Computed values

(001) KAu3Sn3 surface (space group Pmmn), thickness t = 9.3 Å | TM | density of states within about 0.2 eV of the Fermi level: 0.428 states/eV per atom
KAgF5, (100) thin film, ~13 Å thick, indexed on the ordered crystal's axes, outermost F replaced by Br | vdW-DF3-opt1 | density of states within about 0.2 eV of the Fermi level: 0.375 states/eV per atom
(100) TiNb7 surface (space group I4/mmm), thickness t = 11.5 Å | DFT (r2SCAN) | density of states within about 0.2 eV of the Fermi level: 1.451 states/eV per atom
La2Ni3Si2 (space group C2/m), (001) surface, 11.9 Å film | HSE12 | density of states within about 0.2 eV of the Fermi level: 0.425 states/eV per atom
Cu2Sb2S5 (space group C2/m), 2D sheet, 2 monolayers | mBEEF | density of states within about 0.2 eV of the Fermi level: 0.555 states/eV per atom
MgWRh2 (space group P4/mmm) | MS-PBEl | density of states within about 0.2 eV of the Fermi level: 0.572 states/eV per atom | mean Fermi velocity: 5.846 10⁵ m/s
La2PdAl6 (space group P-3m1), (10-10) surface, 5.2 Å film | DFT (r2SCAN) (remark: doubtful) | density of states within about 0.2 eV of the Fermi level: 0.513 states/eV per atom
(110) TiTaCo2 surface (space group P4/mmm), thickness t = 4.0 Å | HSEsol | density of states within about 0.2 eV of the Fermi level: 0.746 states/eV per atom